Ir2RhAl3 in Cmmm, -2% biaxial strain in the (001) plane
functional: DFT-r2SCAN
wavenumber of the lowest-lying optical phonon at the Brillouin zone centre (negative if imaginary): 113.8 cm⁻¹

Cr8Al3C in P422
functional: PBEsol+SOC
calculated energy gap: 0.00 eV

YSi in P21/m
functional: DFT-PBEsol
D(E) averaged from about 0.4 eV below to about 0.4 eV above E<sub>F</sub>: 0.541 states/eV per atom
G<sub>Hill</sub>: 69.74 GPa
Hill Young's modulus E<sub>H</sub>: 168.4 GPa
Hill-averaged Poisson ratio: 0.207
longitudinal sound velocity v<sub>l</sub> (polycrystalline): 6.400 km/s
polycrystalline transverse sound velocity: 3.888 km/s

Hg<sub>3</sub>ZnSe<sub>4</sub> in No. 38, at 2 GPa
functional: Stillinger-Weber (force field)
remark: without LO-TO splitting
highest optical phonon frequency at Γ: 309 cm⁻¹

TiMo<sub>3</sub>S<sub>6</sub>Te<sub>2</sub> in No. 156
functional: HSE06+D3(BJ)
D(E) averaged from about 0.4 eV below to about 0.4 eV above E<sub>F</sub>: 0.110 states/eV per atom

Zn<sub>3</sub>Ir in No. 139
functional: DFT-HSE06
ΔH<sub>f</sub>: -0.28 eV/atom

AuCu<sub>2</sub>PSe<sub>4</sub> in No. 121
functional: MACE-MPA-0 (machine-learned potential)
ΔH<sub>f</sub>: -0.10 eV/atom

ScFe in No. 221
functional: DFT-r2SCAN
D(E) averaged from about 0.4 eV below to about 0.4 eV above E<sub>F</sub>: 1.406 states/eV per atom
degree of spin polarisation around E<sub>F</sub>: -67.09 %
largest atomic spin magnetic moment: 2.624 μB

Cd<sub>3</sub>Zn<sub>2</sub>Se<sub>2</sub>Te<sub>3</sub> in No. 44, +2% biaxial strain in the (010) plane
functional: DFT-r2SCAN
strain energy per atom: 6.011 meV/atom
average in-plane stress (σ<sub>xx</sub> + σ<sub>yy</sub>)/2 (tensile > 0): 1.599 GPa

As<sub>2</sub>OSe<sub>2</sub> in No. 4
functional: HSE06+D3(BJ)
ΔH<sub>f</sub>: -0.43 eV/atom

Sc6TeSe12 in R-3
functional: SevenNet-0 (machine-learned potential)
volume per atom: 24.9 Å³/atom

L12 Ni3Fe in Pm-3m
functional: r2SCAN+SOC
total magnetic moment per atom: 1.31 μB/atom
observed: saturation moment per atom = 1.2 μB (Cu3Au type, 0 K, ordered state)

Rh<sub>4</sub>Ni in No. 87, at 2.5 GPa
functional: DFT-HSE06
remark: without LO-TO splitting
highest optical phonon frequency at Γ: 227 cm⁻¹

Bi4SOSe2Cl4 in Cm, +4.5% uniaxial strain along [001], other dimensions held
functional: rVV10
wavenumber of the lowest-lying optical phonon at the Brillouin zone centre (negative if imaginary): -29.90 cm⁻¹

BaBe<sub>2</sub>PAs in No. 107
functional: DFT-PBEsol
B<sub>0</sub>: 67 GPa

IrCuAl<sub>2</sub> in No. 187, on the lattice of NiCuAl2
functional: vdW-DF2
remark: doubtful
average electron speed at the Fermi level: 5.492 10⁵ m/s

Al<sub>4</sub>GeO<sub>8</sub> in No. 12, +1% uniaxial strain along [100]
functional: DFT-PBEsol
calculated direct band gap: 3.932 eV

AcBr<sub>2</sub>I in No. 63
functional: DFT-r2SCAN
calculated direct band gap: 3.488 eV

Sr2EuAl in P4mm
functional: HISS
calculated energy gap: 0.00 eV

Ba<sub>2</sub>CaPbS<sub>4</sub> in No. 10
functional: DFT-HSE06
calculated energy gap: 2.84 eV

In4AlGaN6 in Pm, +2% uniaxial strain along [100], other dimensions held
functional: optB88-vdW
calculated energy gap: 0.15 eV

ZrCoNiZn in F-43m, +1% uniaxial strain along [111]
functional: DFT-r2SCAN
lattice parameter a: 6.026 Å
volumetric mass density: 8.325 g/cm3
nearest-neighbor distance averaged over all atoms: 2.600 Å
shortest Zn–X distance (X in the first shell): 2.599 Å
first-shell Zn bond distance (max.): 2.642 Å
⟨ε<sub>⊥</sub>⟩: -0.294 %

TaVIr10 in C2/m
functional: DFT-PBEsol
remark: doubtful: it relaxed to a cell whose proportions differ from the given one's by over 8%
volume per atom: 14.1 Å³/atom

TaInS<sub>2</sub> in No. 187, -1.2% uniaxial strain along [0001]
functional: DFT-PBEsol
intrinsic resistivity at 300 K: 44.1 μΩ cm

CdY<sub>2</sub>Ag in No. 123, +1.2% biaxial strain in the (001) plane
functional: MACE-MPA-0 (machine-learned potential)
strain energy per atom: 1.619 meV/atom
average in-plane stress (σ<sub>xx</sub> + σ<sub>yy</sub>)/2 (tensile > 0): 0.862 GPa

CaLaAuCu in P3m1, on the lattice of CaLaIrCu
functional: DFT-r2SCAN
bulk resistivity × MFP, basal plane: 13.97 10⁻¹⁶ Ω m²
c-axis resistivity scaling figure of merit (ρ<sub>0λ</sub>): 18.03 10⁻¹⁶ Ω m²

Si4Ge3Sn in Cm, -2% biaxial strain in the (001) plane
functional: DFT-HSE06
remark: doubtful
calculated energy gap: 0.33 eV

CsRb<sub>3</sub>K<sub>2</sub>As<sub>2</sub> in No. 156, +2% uniaxial strain along [0001], other dimensions held
functional: SevenNet-0 (machine-learned potential)
strain energy per atom: 0.776 meV/atom
σ (uniaxial, tension positive): 0.269 GPa

Hg3Te2F2 in I213
functional: DFT-r2SCAN
remark: without LO-TO splitting
highest optical phonon frequency at Γ: 184 cm⁻¹

BaSnF4 in Amm2
functional: RPA@r2SCAN
ΔH<sub>f</sub>: -3.17 eV/atom

anatase TiO2 in I41/amd
functional: PET-OMAD-S (machine-learned potential)
c<sub>44</sub>: 38.84 GPa
Hill-averaged Poisson ratio: 0.370
longitudinal sound velocity v<sub>l</sub> (polycrystalline): 8.199 km/s
polycrystalline transverse sound velocity: 3.726 km/s
θ<sub>D</sub>^el: 557.4 K
observed: TiO2 (phase not stated): transverse speed of sound = 5.13 km/s (298 K); TiO2 (rutile, P42/mnm): Poisson's ratio = 0.27 (ceramic, fully dense), longitudinal speed of sound = 9.21 km/s (isotropic polycrystalline average), Debye temperature = 740 K (298 K, calorimetric, heat capacity)

WVGe<sub>2</sub>Si<sub>2</sub> in No. 38
functional: DFT (LDA)
calculated energy gap: 0.00 eV